Simulation summary

When ordered Sn₀.₅Ge₀.₅S in Cm, monoclinic is calculated with rSCAN (remark: doubtful: it relaxed to a cell whose proportions differ from the given one's by over 8%), the electron effective mass is 0.25 electron masses.

When double perovskite Cs₂NaYCl₆ is calculated with r2SCAN, the electron effective mass is 1.46 electron masses.

We ran PBEsol on ordered Sn₀.₂₅Ge₀.₅Si₀.₂₅O₂ in Pm, monoclinic (ε_[010] = -1.5%, uniaxial) and found that its electron effective mass is 0.27 electron masses.

When AgFeC2O6 in R-3 is calculated with revPBE (remark: not the ground state; doubtful), the electron effective mass is 1.73 electron masses.

We ran PBEsol on ordered GaP₀.₂As₀.₈ in R3m, rhombohedral and found that its electron effective mass is 0.04 electron masses.

When ordered Ta₀.₇₅Nb₀.₂₅NO in Cm, monoclinic is calculated with PBEsol, the electron effective mass is 1.50 electron masses.

We ran PBE+D3 on matlockite-type BaFI (under uniaxial strain of +1.6% in the [100] direction, other dimensions fixed) and found that its electron effective mass is 0.47 electron masses.

When AlBiFe₂O₆ in R3, rhombohedral is calculated with LDA (remark: doubtful: the gap is so narrow that the bands may be inverted), the electron effective mass is 1.57 electron masses.

When WMo3S7Se in P3m1 (+2% biaxial strain in the (0001) plane, other dimensions held) is calculated with PBEsol (remark: doubtful: the gap is so narrow that the bands may be inverted), the electron effective mass is 0.62 electron masses.

When Sc2TaVO8 in I-4 (-3% biaxial strain in the (001) plane, other dimensions held) is calculated with PBEsol, the electron effective mass is 3.31 electron masses.

We ran PBEsol on ordered Cd₀.₄Hg₀.₄Zn₀.₂S in Imm2, orthorhombic and found that its electron effective mass is 0.06 electron masses.

When Mg3PAs in Cmme is calculated with AM05, the electron effective mass is 0.11 electron masses.